Simulation summary

| Compound | Symmetry | Case | Functional | Remark | Result |
|---|---|---|---|---|---|
| NaPr(SeO4)2 | P-1, #2 | sodium-on-praseodymium antisite defect (Na_Pr) | r2SCAN with HSE06 band edges | further charges may be stable | free-to-bound emission linewidth at 300 K (electron capture in charge state -1) 0.76 eV |
| ordered Mg0.4Zn0.6Se0.2S0.8 | I-4m2, #119 | zinc vacancy defect (Vac_Zn), site 2a at 0 0 0 | r2SCAN with HSE06 band edges | further charges may be stable | free-to-bound emission linewidth at 300 K (electron capture in charge state -1) 0.40 eV |
| La2WO6 | Pmn21, #31 | substitutional zirconium impurity at the lanthanum site (Zr_La), site 2a at 0 0.04 0 | r2SCAN with HSE06 band edges | further charges may be stable | full width at half maximum of the emission band at 300 K for hole capture at charge 0 0.66 eV |
| Ba2ZnF6 | I4/mmm | S on F's site, site 4c at 0 0.5 0 | r2SCAN with HSE06 band edges | further charges may be stable | free-to-bound emission linewidth at 300 K (electron capture in charge state 0) 0.72 eV |
| Cu4SnP10 | R3m, #160 | phosphorus vacancy defect (Vac_P), site 9b at 0.17 0.83 0.33 | r2SCAN with HSE06 band edges | - | full width at half maximum of the emission band at 300 K for hole capture at charge 0 0.27 eV |
| Li3BO3 | P21/c, #14 | substitutional nitrogen impurity at the oxygen site (N_O), site 4e at 0.14 0.17 0.72 | r2SCAN with HSE06 band edges | - | free-to-bound emission linewidth at 300 K (electron capture in charge state 0) 0.84 eV |
| Hg3Se2Cl2 | I213 | N on Se's site | r2SCAN+rVV10 with HSE06 band edges | - | full width at half maximum of the emission band at 300 K for hole capture at charge -1 0.51 eV |
| ordered Mg0.75Zn0.25O | Cm, #8 | zinc vacancy defect (Vac_Zn) | r2SCAN with HSE06 band edges | - | free-to-bound emission linewidth at 300 K (electron capture in charge state -1) 0.59 eV |